DFT results

1. rock-salt BaTe (Fm-3m), -4.5% uniaxial strain along [111]: PW91+SOC theoretical E_g (direct) 1.595 eV
2. orthorhombic Pb₂ZrSnO₆ (Amm2, no. 38), -2% (001) biaxial strain: HSE06@PBE theoretical E_g (direct) 3.416 eV
3. monoclinic YScSi₂O₇ (C2, no. 5), +3% biaxial strain parallel to (010), zero out-of-plane strain: PBE0 theoretical E_g (direct) 7.357 eV
4. trigonal CaCd₂As₂ (P-3m1, no. 164), -1.5% biaxial strain parallel to (0001), zero out-of-plane strain: DFT-PBE theoretical E_g (direct) 0.272 eV
5. trigonal HgZn₂SeTe₂ (P3m1, no. 156), -3.6% (0001) biaxial strain: PBEsol0 theoretical E_g (direct) 0.622 eV
6. Ge₂PBr, sheet, isotropic in-plane strain of +1%: GLLB-SC theoretical E_g (direct) 1.824 eV
7. Ge3N4 (I-43d), -1.2% uniaxial strain along [110]: HSE06@PBE theoretical E_g (direct) 3.371 eV
8. GaN, +1% (0001) biaxial strain: DFT-PBEsol theoretical E_g (direct) 1.806 eV [experiment: unstrained GaN (hexagonal, P63mc): band gap 3.4 eV]